Calculated properties

At the DFT-LDA level, rhombohedral TaNbP2 (R-3m) (remark: doubtful) shows a Fermi velocity averaged over the Fermi surface of 5.782 10⁵ m/s.

According to GGA-PBE, monoclinic Ti2SiGe (P2/m) (uniaxial strain ε = -2.4% along [100]) (remark: doubtful) has a Fermi velocity averaged over the Fermi surface of 3.411 10⁵ m/s.

According to r²SCAN, rock salt CeO has a Fermi velocity averaged over the Fermi surface of 2.100 10⁵ m/s.

According to DFT-LDA, WC-type HfN (remark: doubtful) has a Fermi velocity averaged over the Fermi surface of 3.502 10⁵ m/s.

According to DFT-LDA, hexagonal HfTiN2 (P-6m2) (remark: doubtful) has a Fermi velocity averaged over the Fermi surface of 4.206 10⁵ m/s.

At the LDA (VWN) level, TiFe (Pm-3m) shows a Fermi velocity averaged over the Fermi surface of 3.889 10⁵ m/s.

According to SCAN, hexagonal TiN (P63/mmc) (using the HfN cell parameters) (remark: doubtful) has a Fermi velocity averaged over the Fermi surface of 2.952 10⁵ m/s.

According to GGA-PBE, CuAl (P4/mmm) (remark: doubtful) has a Fermi velocity averaged over the Fermi surface of 8.623 10⁵ m/s.